compound & case & method & remark & result \\
\hline
surface decomposition of CH2CHCHC* to CHCHCHC* + H* on the Al termination of Al3Ti(110) & - & r2SCAN+rVV10//rev-vdW-DF2 & not checked against measurements & energy change of the surface reaction, each species adsorbed on its own 0.08 eV \\
CH2CHC(C)O* + O* -> CHCHC(C)O* + OH* on Mo (321) & - & RPBE//rev-vdW-DF2 & not checked against measurements & energy change of the surface reaction, each species adsorbed on its own 0.43 eV \\
the reaction CH3CH(C)CH3* → CH3C(C)CH3* + H* on Al/Ni-terminated NiAl(110) & - & optB88-vdW//rev-vdW-DF2 & not checked against measurements & energy change of the surface reaction, each species adsorbed on its own 0.21 eV \\
bare W(110) slab & reaction AlMe2(OiPr) → AlMe(OiPr)* + Me* (AlMe2(OiPr) = isopropoxodimethylaluminium), supercell area of 1.13 nm² & optB88-vdW//r2SCAN+rVV10 & not checked against measurements & ΔE, separated reactants → adsorbed products, annealed surface -2.83 eV \\
the reaction Ir(CH2CHCH2)* → Ir(CH2CCH2)* + H* on Ir(211) & - & r2SCAN+rVV10//rev-vdW-DF2 & this method puts whole depositions too far uphill & energy change of the surface reaction, each species adsorbed on its own -0.26 eV \\
dissociation of adsorbed CH3NHC into adsorbed CH3NC and H on Cu(111) & - & rev-vdW-DF2 & not checked against measurements & energy change of the surface reaction, each species adsorbed on its own -0.03 eV \\
reaction Al(acac)Cl* → Al(acac)* + Cl* on Al-terminated θ-CuAl2(001) & acac: acetylacetonate & rev-vdW-DF2 & this method puts whole depositions too far uphill; the surface itself rearranges & energy change of the surface reaction, each species adsorbed on its own 0.75 eV \\
bare Pt(111) & reaction Hf(NMe2)4 → Hf(NMe2)3* + NMe2* (Hf(NMe2)4 = tetrakis(dimethylamido)hafnium), 1.07 nm² cell & RPBE//r2SCAN+rVV10 & not checked against measurements; its electronic state is in doubt & ΔE, separated reactants → adsorbed products, annealed surface 0.39 eV \\
dissociation of adsorbed CH2N into adsorbed CH2 and N on Ru(10-15) & - & r2SCAN+rVV10//rev-vdW-DF2 & not checked against measurements & energy change of the surface reaction, each species adsorbed on its own -0.42 eV \\
amorphous organosilicate dielectric (SiCOH) containing one -CH3 group per silicon atom (simulated as Si22C22O33H66) & reaction Si-O + H2O → Si-OH + H-O of one molecule with one Si-O bond, averaged over 3 representative bonds & r2SCAN on r2SCAN+rVV10 geometries & the same calculation in r2SCAN+rVV10 missed its lab check on reaction energies; the glass is a bond-switching model & overall reaction energy from the free gas molecule and guest-free glass to the product (negative if downhill) 0.13 eV \\
the reaction MoO2Br2* → MoOBr2* + O* on Si-terminated hexagonal MoSi2(10-11) & - & RPBE//rev-vdW-DF2 & this method puts whole depositions too far uphill & energy change of the surface reaction, each species adsorbed on its own -0.56 eV \\
Cl-Si(100) surface (2×1, 1 Cl on each dimer atom) & etch step (*Si)2(*SiCl)SiCl → the surface without it + SiCl2(g) (SiCl2 leaving, with its neighbour's Cl; biaxially strained by -2%), in-plane cell area of 1.14 nm² & HSE06-D3(BJ)//r2SCAN+rVV10 & r2SCAN+rVV10 missed its lab check on desorption; for the first to leave a perfect terrace & reaction energy ΔE with the products at infinite separation 5.45 eV \\
SiCl(a) → Cl(a) + Si(a) dissociation step on the Co(0001) facet & - & optB88-vdW//rev-vdW-DF2 & not checked against measurements & energy change of the surface reaction, each species adsorbed on its own -0.08 eV \\
the reaction cyclo[C(CH2CH3)(SiI)CHCHCHCH]* → (EtCp)* + SiI* on Si-terminated NiSi2(111) & - & r2SCAN+rVV10//rev-vdW-DF2 & not checked against measurements & energy change of the surface reaction, each species adsorbed on its own 0.23 eV \\
amorphous InGaZnO4 with 6.9 OH per nm² & reaction O-H* + Ru(EtCp)2 → O-Ru(EtCp)* + EtCpH (Ru(EtCp)2 = bis(ethylcyclopentadienyl)ruthenium) at a full inhibitor layer of butanethiol (bound by BuSH + OH* → C4H9S* + H2O; 5.2 per nm²), less one molecule per cell,, 1.16 nm² cell & optB88-vdW//r2SCAN+rVV10 & not checked against measurements; one patch of a glass that a learned potential made; the reference layer relaxed to a lower form; the slab has a lower form & ΔE_rxn (separated reactants → separated products) 2.02 eV \\
amorphous TiO2 & reaction Ti-O + H2O → Ti-OH + H-O of one molecule with one Ti-O bond, mean over 3 typical bonds & r2SCAN+rVV10 & this method missed its lab check on reaction energies; a learned potential made the glass; the search is unsure in glasses with a metal; at some sites the attacked bond doesn't fully break & overall reaction energy from the free gas molecule and guest-free glass to the product (negative if downhill) 0.46 eV \\
bare m-HfO2(-111) surface & etch step HCl(g) → Cl (on 1 Hf) + H (on 1 O) (HCl splitting its H-Cl bond, starting over Hf and O), cell area 1.31 nm² & ωB97M-V//r2SCAN+rVV10 & not checked against measurements & reaction energy from the separated reactants to the product -2.22 eV \\
reaction Ti(CH3CH(CH3)O)2* + H* → Ti(CH3CH(CH3)O)* + CH3CH(CH3)OH* on Si-terminated C54-TiSi2(111) & - & optB88-vdW//rev-vdW-DF2 & this method puts whole depositions too far uphill & energy change of the surface reaction, each species adsorbed on its own 1.00 eV \\
Rh(111) with a terrace Br density of 1.0 per nm² & etch step *Rh + *Br → RhBr(g) (the Rh is an adatom, and takes Br from the terrace), cell area 0.99 nm² & RPBE//r2SCAN+rVV10 & not checked against measurements; its electronic state is in doubt; r2SCAN+rVV10's magnetism here may be an artefact; the open-shell product is less sure & ΔE_rxn (to separated products) 3.07 eV; energy change on desorption of the gaseous product 3.17 eV \\
surface decomposition of SiI2* to SiI* + I* on the Si termination of NbSi2(10-12) & - & RPBE//rev-vdW-DF2 & not checked against measurements; the surface itself rearranges; a pose with a barely broken bond is lower & energy change of the surface reaction, each species adsorbed on its own -0.94 eV \\
bare (0001) face of beta-phase Si3N4 & etch step HF(g) → F (on 1 Si) + H (on 1 N) (HF splitting its H-F bond, starting over Si and N), cell area 1.50 nm² & RPBE//r2SCAN+rVV10 & not checked against measurements; the surface is metastable, as it has a lower form & reaction energy from the separated reactants to the product -3.05 eV; reaction energy ΔE for the same dissociation step (most stable product found relative to the isolated reactants, possibly bonded differently than in the equation) -3.51 eV \\
reaction CO* → C* + O* on Si-terminated CoSi2(111) precovered with 3.6 CO per nm² & A = 1.12 nm² & optB88-vdW//rev-vdW-DF2 & not checked against measurements & energy change of the surface reaction, each species adsorbed on its own 1.53 eV \\
fluorosilicate glass (SiOF) with 7 atomic percent fluorine (model composition Si36F8O68) & reaction Si-O + HF → Si-F + H-O of one molecule with one Si-O bond, attack at the Si of one SiO4 unit, 1.63 Å bond picked for low final-state energy, leaving O shared by 2 Si with a bridging angle of 123° & rev-vdW-DF2 on r2SCAN+rVV10 geometries & the same calculation in r2SCAN+rVV10 missed its lab check on reaction energies; the glass is a bond-switching model & overall reaction energy from the free gas molecule and guest-free glass to the product (negative if downhill) -0.61 eV \\
elementary step SiI4* → SiI3* + I* at the Ni/Si-terminated (111) surface of NiSi & - & rev-vdW-DF2 & not checked against measurements & energy change of the surface reaction, each species adsorbed on its own -1.93 eV \\
CaMgSi2O6 with an amorphous structure & reaction Ca-O + H2O → Ca-OH + H-O of one molecule with one Ca-O bond, averaged over 3 representative bonds & PBE0-D3(BJ) on r2SCAN+rVV10 geometries & the same calculation in r2SCAN+rVV10 missed its lab check on reaction energies; a learned potential made the glass; the search is unsure in glasses with a metal; many such bonds gave no path; at some sites the attacked bond doesn't fully break & overall reaction energy from the free gas molecule and guest-free glass to the product (negative if downhill) 0.52 eV \\
reaction chd* → cyclo[CH2CHCHCHCHCH]* + H* on Al-terminated RuAl(100) & chd: 1,3-cyclohexadiene & rev-vdW-DF2 & not checked against measurements & energy change of the surface reaction, each species adsorbed on its own 0.14 eV \\
the reaction SiI3N(CH3)2* → N(CH3)2* + SiI3* on Si-terminated ZrSi2(021) (axes c < a < b) & - & optB88-vdW//rev-vdW-DF2 & not checked against measurements & energy change of the surface reaction, each species adsorbed on its own -1.30 eV \\
HfSiO4 with an amorphous structure & reaction Si-O + H2 → Si-H + H-O of one molecule with one Si-O bond, for one 1.62 Å Si–O bond chosen for a low-energy transition state, attacked Si bonded to 4 O, leaving O bonded to 1 Si and 2 Hf at 98° and 155° to that bond & r2SCAN+rVV10 & this method missed its lab check on reaction energies; a learned potential made the glass; other bonds change too; the search is unsure in glasses with a metal; the attacked bond doesn't fully break & overall reaction energy from the free gas molecule and guest-free glass to the product (negative if downhill) 0.75 eV \\
the reaction AlHF2* → AlHF* + F* on Al-terminated Al3Ta(110) & - & RPBE//rev-vdW-DF2 & this method puts whole depositions too far uphill & energy change of the surface reaction, each species adsorbed on its own 0.71 eV \\
the reaction Al(CH3)3* → Al(CH3)2* + CH3* on Al/Co-terminated CoAl(110) & - & rev-vdW-DF2 & this method puts whole depositions too far uphill & energy change of the surface reaction, each species adsorbed on its own -0.59 eV \\
reaction Pt(CH3)2(cod)* + H* → Pt(CH3)(cod)* + CH4* on Si-terminated PtSi(011) (axes b < a < c) & cod: 1,5-cyclooctadiene & rev-vdW-DF2 & this method puts whole depositions too far uphill & energy change of the surface reaction, each species adsorbed on its own -0.35 eV \\
a-Al2O3 with a surface OH coverage of 7.2 per nm² & reaction OH* + Hthd → thd* + H2O (Hthd = 2,2,6,6-tetramethyl-3,5-heptanedione (enol)), supercell area of 2.22 nm² & rev-vdW-DF2//r2SCAN+rVV10 & not checked against measurements; one patch of a glass that a learned potential made; the slab has a lower form & ΔE, separated reactants → adsorbed products -1.06 eV; ΔE_rxn (separated reactants → separated products) -0.39 eV; gaseous product desorption energy 0.66 eV \\